DFT results

| Crystal | Case | Theory | Shortest adsorbate-surface H(ads)···Co(surf) contact (non-bonded) [angstrom] |
|---|---|---|---|
| tricarbonyl(1,3-cyclohexadiene)ruthenium adsorbed on Co(0001), with a full layer of H in fcc hollows | coverage 1.19 per nm², intact | r²SCAN+rVV10 | 2.95 |